We ran harmonic transition-state theory on r2SCAN+rVV10//rev-vdW-DF2 on the fragmentation of surface-bound Ru(cyclo[C(CHCH3)CHCHCHCHCH])(chd) into Ru(chd) and cyclo[C(CHCH3)CHCHCHCHCH] adsorbates on ruthenium (10-11) (chd: 1,3-cyclohexadiene) (remark: the same calculation in rev-vdW-DF2 missed its lab check on barriers; no saddle, and the path may rise further) and found that its log10(k_f/s⁻¹) at 200 °C is 10.8, its log10(k_f/s⁻¹) at 300 °C is 11.1, its log10(k_f/s⁻¹) at 400 °C is 11.3 and its log10 of the reverse rate constant in s⁻¹ at 300 °C, per site at unit coverages is 7.9.
We ran harmonic transition-state theory on RPBE//rev-vdW-DF2 on the CHC(C)NCHC* fragmentation step giving CCHNCC* + CH* on an Ni(111) slab and found that its log10(k_f/s⁻¹) at 200 °C is 6.3, its log10(k_f/s⁻¹) at 300 °C is 7.5, its log10(k_f/s⁻¹) at 400 °C is 8.4 and its log10 of the reverse rate constant in s⁻¹ at 300 °C, per site at unit coverages is 4.1.
When the reaction CuI* + H* → Cu* + HI* on Al-terminated θ-CuAl2(001) is calculated with harmonic transition-state theory on r2SCAN+rVV10//rev-vdW-DF2 (remark: the same calculation in rev-vdW-DF2 missed its lab check on barriers; a lower path, on which other bonds change too, may exist; only an estimate, as no saddle converged), the log10(k_f/s⁻¹) at 200 °C, per site at unit coverages is -8.0, the log10(k_f/s⁻¹) at 300 °C, per site at unit coverages is -4.4 and the log10(k_f/s⁻¹) at 400 °C, per site at unit coverages is -1.8.
We ran harmonic transition-state theory on r2SCAN+rVV10//rev-vdW-DF2 on the surface reaction CH2CO* + O* ⟶ CHCO* + OH* on the Pt(111) slab (remark: the same calculation in rev-vdW-DF2 missed its lab check on barriers) and found that its log10(k_f/s⁻¹) at 200 °C, per site at unit coverages is -0.2, its log10(k_f/s⁻¹) at 300 °C, per site at unit coverages is 2.1, its log10(k_f/s⁻¹) at 400 °C, per site at unit coverages is 3.8 and its log10 of the reverse rate constant in s⁻¹ at 300 °C, per site at unit coverages is 1.8.
When Mo(NH)(PF3)* decomposition to MoN(PF3)* + H* over Mo/N-terminated β-Mo2N(001) is calculated with harmonic transition-state theory on r2SCAN+rVV10//rev-vdW-DF2 (remark: the same calculation in rev-vdW-DF2 missed its lab check on barriers; the barrier may be far too high, as the path may not begin at the reactant's lowest pose), the log10(k_f/s⁻¹) at 200 °C is -2.3, the log10(k_f/s⁻¹) at 300 °C is 0.5, the log10(k_f/s⁻¹) at 400 °C is 2.5 and the log10 of the reverse rate constant in s⁻¹ at 300 °C, per site at unit coverages is 2.3.
When the reaction AlH(N(CH3)2)2* → AlH(N(CH3)2)* + N(CH3)2* on Al-terminated Al3Ti(110) is calculated with harmonic transition-state theory on r2SCAN+rVV10//rev-vdW-DF2 (remark: the same calculation in rev-vdW-DF2 missed its lab check on barriers), the log10(k_f/s⁻¹) at 200 °C is 2.6, the log10(k_f/s⁻¹) at 300 °C is 4.6, the log10(k_f/s⁻¹) at 400 °C is 6.0, the log10 of the reverse rate constant in s⁻¹ at 300 °C, per site at unit coverages is 5.9 and the log₁₀ of the surface reaction probability per collision from the gas phase at 300 °C is 0.0.
We ran harmonic transition-state theory on rev-vdW-DF2 on breakdown of CNH already adsorbed on Al-terminated Al3Ta(110) into NH* and adsorbed C (remark: this method missed its lab check on barriers) and found that its log10(k_f/s⁻¹) at 200 °C is 4.5, its log10(k_f/s⁻¹) at 300 °C is 5.9, its log10(k_f/s⁻¹) at 400 °C is 6.9 and its log10 of the reverse rate constant in s⁻¹ at 300 °C, per site at unit coverages is 0.7.
When the reaction CNH2* → CNH* + H* on Co/Si-terminated CoSi(100) is calculated with harmonic transition-state theory on rev-vdW-DF2 (remark: this method missed its lab check on barriers), the log10(k_f/s⁻¹) at 200 °C is 7.0, the log10(k_f/s⁻¹) at 300 °C is 8.1, the log10(k_f/s⁻¹) at 400 °C is 8.9 and the log10 of the reverse rate constant in s⁻¹ at 300 °C, per site at unit coverages is 3.7.
We ran harmonic transition-state theory on r2SCAN+rVV10//rev-vdW-DF2 on the reaction (Cp)* → cyclo[CCHCHCHCH]* + H* on Co/Si-terminated CoSi2(110) (remark: the same calculation in rev-vdW-DF2 missed its lab check on barriers) and found that its log10(k_f/s⁻¹) at 200 °C is 3.0, its log10(k_f/s⁻¹) at 300 °C is 4.9, its log10(k_f/s⁻¹) at 400 °C is 6.3 and its log10 of the reverse rate constant in s⁻¹ at 300 °C, per site at unit coverages is 5.3.
We ran harmonic transition-state theory on optB88-vdW//rev-vdW-DF2 on the reaction Mo(CH2CCH2)Cp(CO)2* → MoCp(CO)2* + CH2CCH2* on Mo(111) (remark: the same calculation in rev-vdW-DF2 missed its lab check on barriers) and found that its log10(k_f/s⁻¹) at 200 °C is 6.2, its log10(k_f/s⁻¹) at 300 °C is 7.4, its log10(k_f/s⁻¹) at 400 °C is 8.3 and its log10 of the reverse rate constant in s⁻¹ at 300 °C, per site at unit coverages is 5.5.
When the reaction SiCH3* + H* → CH4* + Si* on Cu(111) is calculated with harmonic transition-state theory on rev-vdW-DF2 (remark: this method missed its lab check on barriers; only an estimate, as no saddle converged), the log10(k_f/s⁻¹) at 200 °C, per site at unit coverages is -8.4, the log10(k_f/s⁻¹) at 300 °C, per site at unit coverages is -4.7, the log10(k_f/s⁻¹) at 400 °C, per site at unit coverages is -2.1 and the log10 of the reverse rate constant in s⁻¹ at 300 °C, per site at unit coverages is -2.9.
We ran harmonic transition-state theory on RPBE//rev-vdW-DF2 on the reaction cyclo[CH(Si)CHCHCHCH]* → (Cp)* + Si* on Si-terminated IrSi(011) (axes b < a < c) and found that its log10(k_f/s⁻¹) at 200 °C is 7.0, its log10(k_f/s⁻¹) at 300 °C is 8.1, its log10(k_f/s⁻¹) at 400 °C is 9.0 and its log10 of the reverse rate constant in s⁻¹ at 300 °C, per site at unit coverages is 7.8.
When the cleavage of one H atom from adsorbed CH3CH2CH2 to form CH3CH2CH* and H* on the Sc/Si termination of ScSi(010) (axes chosen so that c < a < b) is calculated with harmonic transition-state theory on RPBE//rev-vdW-DF2 (remark: the program warned about an electronic state), the log10(k_f/s⁻¹) at 200 °C is -3.3, the log10(k_f/s⁻¹) at 300 °C is -0.4, the log10(k_f/s⁻¹) at 400 °C is 1.7 and the log10 of the reverse rate constant in s⁻¹ at 300 °C, per site at unit coverages is 7.3.
When the loss of one H atom from adsorbed SiH3 to the Ni/Si-terminated NiSi(111) surface, leaving SiH2* and H* is calculated with harmonic transition-state theory on rev-vdW-DF2 (remark: this method missed its lab check on barriers), the log10(k_f/s⁻¹) at 200 °C is 8.4, the log10(k_f/s⁻¹) at 300 °C is 9.1, the log10(k_f/s⁻¹) at 400 °C is 9.5 and the log10 of the reverse rate constant in s⁻¹ at 300 °C, per site at unit coverages is 6.1.
When the reaction HfNI* → HfN* + I* on Hf/N-terminated HfN(100) is calculated with harmonic transition-state theory on rev-vdW-DF2 (remark: this method missed its lab check on barriers; the program warned about an electronic state; the saddle has no imaginary mode on a rigid slab; the saddle is mainly another motion than the bond's breaking), the log10(k_f/s⁻¹) at 200 °C is 7.4, the log10(k_f/s⁻¹) at 300 °C is 8.3, the log10(k_f/s⁻¹) at 400 °C is 8.9 and the log10 of the reverse rate constant in s⁻¹ at 300 °C, per site at unit coverages is 11.0.
We ran harmonic transition-state theory on r2SCAN+rVV10//rev-vdW-DF2 on the reaction SiHF* → SiF* + H* on Ru/Si-terminated CsCl-type RuSi(110) (remark: the same calculation in rev-vdW-DF2 missed its lab check on barriers) and found that its log10(k_f/s⁻¹) at 200 °C is 7.1, its log10(k_f/s⁻¹) at 300 °C is 8.1, its log10(k_f/s⁻¹) at 400 °C is 8.9 and its log10 of the reverse rate constant in s⁻¹ at 300 °C, per site at unit coverages is 7.2.
When the fragmentation of surface-bound CHNH into CH and NH adsorbates on ZrSi2(021) (Si as the terminating layer, unit cell edges c < a < b) is calculated with harmonic transition-state theory on RPBE//rev-vdW-DF2, the log10(k_f/s⁻¹) at 200 °C is 3.4, the log10(k_f/s⁻¹) at 300 °C is 5.1, the log10(k_f/s⁻¹) at 400 °C is 6.2 and the log10 of the reverse rate constant in s⁻¹ at 300 °C, per site at unit coverages is -4.7.
We ran harmonic transition-state theory on optB88-vdW//rev-vdW-DF2 on the reaction Ti(Cp)* → Ti* + (Cp)* on Si/Ti-terminated C54-TiSi2(131) (axes a < b < c) (remark: the same calculation in rev-vdW-DF2 missed its lab check on barriers; a much lower path may exist) and found that its log10(k_f/s⁻¹) at 200 °C is -4.4, its log10(k_f/s⁻¹) at 300 °C is -1.3, its log10(k_f/s⁻¹) at 400 °C is 0.9 and its log10 of the reverse rate constant in s⁻¹ at 300 °C, per site at unit coverages is 5.1.
We ran harmonic transition-state theory on r2SCAN+rVV10//rev-vdW-DF2 on the elementary step MoF* + H* → Mo* + HF* on tetragonal MoSi2(112) with Si termination (remark: the same calculation in rev-vdW-DF2 missed its lab check on barriers; the saddle is only one stage's, and another may be higher; DFT didn't follow the whole path) and found that its log10(k_f/s⁻¹) at 200 °C, per site at unit coverages is -10.2, its log10(k_f/s⁻¹) at 300 °C, per site at unit coverages is -6.0, its log10(k_f/s⁻¹) at 400 °C, per site at unit coverages is -3.1 and its log10 of the reverse rate constant in s⁻¹ at 300 °C, per site at unit coverages is 12.6.
When the reaction SiHF2* → SiF2* + H* on W(110) is calculated with harmonic transition-state theory on r2SCAN+rVV10//rev-vdW-DF2 (remark: the same calculation in rev-vdW-DF2 missed its lab check on barriers), the log10(k_f/s⁻¹) at 200 °C is 12.6, the log10(k_f/s⁻¹) at 300 °C is 12.7, the log10(k_f/s⁻¹) at 400 °C is 12.8 and the log10 of the reverse rate constant in s⁻¹ at 300 °C, per site at unit coverages is 10.7.
When C2H5 dissociation into CH3 and CH2 on the Ni-terminated (100) surface of δ-Ni2Si (lattice axes b < a < c) is calculated with harmonic transition-state theory on r2SCAN+rVV10//rev-vdW-DF2 (remark: the same calculation in rev-vdW-DF2 missed its lab check on barriers), the log10(k_f/s⁻¹) at 200 °C is 2.9, the log10(k_f/s⁻¹) at 300 °C is 4.7, the log10(k_f/s⁻¹) at 400 °C is 6.0 and the log10 of the reverse rate constant in s⁻¹ at 300 °C, per site at unit coverages is 7.0.
When the reaction chain-C6* → CCCC* + C2* on Al-terminated γ-TiAl(110) (chain-C6: a chain of bare carbon atoms) is calculated with harmonic transition-state theory on RPBE//rev-vdW-DF2, the log10(k_f/s⁻¹) at 200 °C is 1.3, the log10(k_f/s⁻¹) at 300 °C is 3.4, the log10(k_f/s⁻¹) at 400 °C is 4.9 and the log10 of the reverse rate constant in s⁻¹ at 300 °C, per site at unit coverages is 8.2.
We ran harmonic transition-state theory on optB88-vdW//rev-vdW-DF2 on the reaction CH3NCH2* → CH2NCH2* + H* on Si-terminated NiSi2(111) (remark: the same calculation in rev-vdW-DF2 missed its lab check on barriers) and found that its log10(k_f/s⁻¹) at 200 °C is 4.8, its log10(k_f/s⁻¹) at 300 °C is 6.1, its log10(k_f/s⁻¹) at 400 °C is 7.0, its log10 of the reverse rate constant in s⁻¹ at 300 °C, per site at unit coverages is 8.2 and its log₁₀ of the surface reaction probability per collision from the gas phase at 300 °C is -0.1.
We ran harmonic transition-state theory on RPBE//rev-vdW-DF2 on the reaction AlH(Me-amd)* → Al(Me-amd)* + H* on Al/Sc-terminated Al3Sc(111) (Me-amd: N,N'-dimethylacetamidinate) and found that its log10(k_f/s⁻¹) at 200 °C is 8.7, its log10(k_f/s⁻¹) at 300 °C is 9.6, its log10(k_f/s⁻¹) at 400 °C is 10.1 and its log10 of the reverse rate constant in s⁻¹ at 300 °C, per site at unit coverages is 12.9.
We ran harmonic transition-state theory on optB88-vdW//rev-vdW-DF2 on the elementary step Si2* → 2 Si* on RhAl(110) with mixed Al/Rh termination (remark: the same calculation in rev-vdW-DF2 missed its lab check on barriers; an adsorbate's atoms are at most weakly bonded to each other) and found that its log10(k_f/s⁻¹) at 200 °C is 12.2, its log10(k_f/s⁻¹) at 300 °C is 12.3 and its log10(k_f/s⁻¹) at 400 °C is 12.4.
We ran harmonic transition-state theory on rev-vdW-DF2 on the surface reaction CHCHCHCHCCHC* + O* ⟶ CCHCHCHCCHC* + OH* on the Rh(111) slab (remark: this method missed its lab check on barriers) and found that its log10(k_f/s⁻¹) at 200 °C, per site at unit coverages is -0.5, its log10(k_f/s⁻¹) at 300 °C, per site at unit coverages is 2.0, its log10(k_f/s⁻¹) at 400 °C, per site at unit coverages is 3.7 and its log10 of the reverse rate constant in s⁻¹ at 300 °C, per site at unit coverages is 2.5.
We ran harmonic transition-state theory on RPBE//rev-vdW-DF2 on the reaction Al(CH2CHCH2)(CH3)2* → Al(CH3)2* + CH2CHCH2* on Al/Co-terminated CoAl(110) (remark: a bond is so stretched that an adsorbate may be little more than its pieces; only an estimate, as no saddle converged) and found that its log10(k_f/s⁻¹) at 200 °C is 13.0, its log10(k_f/s⁻¹) at 300 °C is 13.1 and its log10(k_f/s⁻¹) at 400 °C is 13.1.
We ran harmonic transition-state theory on optB88-vdW//rev-vdW-DF2 on the dissociation of adsorbed CH3CC into adsorbed CH2CC and H on Co(0001) (remark: the same calculation in rev-vdW-DF2 missed its lab check on barriers) and found that its log10(k_f/s⁻¹) at 200 °C is 5.5, its log10(k_f/s⁻¹) at 300 °C is 6.8, its log10(k_f/s⁻¹) at 400 °C is 7.7 and its log10 of the reverse rate constant in s⁻¹ at 300 °C, per site at unit coverages is 8.7.
When the SiICH3* → CH3* + SiI* step on the Si-terminated PtSi(011) surface, indexed with b < a < c is calculated with harmonic transition-state theory on optB88-vdW//rev-vdW-DF2 (remark: the same calculation in rev-vdW-DF2 missed its lab check on barriers), the log10(k_f/s⁻¹) at 200 °C is 0.3, the log10(k_f/s⁻¹) at 300 °C is 2.4, the log10(k_f/s⁻¹) at 400 °C is 4.0 and the log10 of the reverse rate constant in s⁻¹ at 300 °C, per site at unit coverages is -2.0.
When the reaction Ni(EtCp)2* → Ni(EtCp)* + (EtCp)* on Al/Ni-terminated NiAl(110) is calculated with harmonic transition-state theory on r2SCAN+rVV10//rev-vdW-DF2 (remark: the same calculation in rev-vdW-DF2 missed its lab check on barriers; the saddle is mainly another motion than the bond's breaking), the log10(k_f/s⁻¹) at 200 °C is 4.4, the log10(k_f/s⁻¹) at 300 °C is 5.8, the log10(k_f/s⁻¹) at 400 °C is 6.9, the log10 of the reverse rate constant in s⁻¹ at 300 °C, per site at unit coverages is -8.5 and the log₁₀ of the surface reaction probability per collision from the gas phase at 300 °C is -4.5.
When Ta(NH2)I* → Ta(HI)(NH)* on the N-terminated ε-TaN(10-11) surface is calculated with harmonic transition-state theory on optB88-vdW//rev-vdW-DF2 (remark: the same calculation in rev-vdW-DF2 missed its lab check on barriers), the log10(k_f/s⁻¹) at 200 °C is -10.2, the log10(k_f/s⁻¹) at 300 °C is -5.9, the log10(k_f/s⁻¹) at 400 °C is -2.9 and the base-10 logarithm of the reverse reaction rate constant in s⁻¹ at 300 °C is 7.6.
When the reaction acac* → CH3C(O)CC(CH3)O* + H* on Ir(111) (acac: acetylacetonate) is calculated with harmonic transition-state theory on optB88-vdW//rev-vdW-DF2 (remark: the same calculation in rev-vdW-DF2 missed its lab check on barriers), the log10(k_f/s⁻¹) at 200 °C is 9.2, the log10(k_f/s⁻¹) at 300 °C is 10.0, the log10(k_f/s⁻¹) at 400 °C is 10.6 and the log10 of the reverse rate constant in s⁻¹ at 300 °C, per site at unit coverages is 5.1.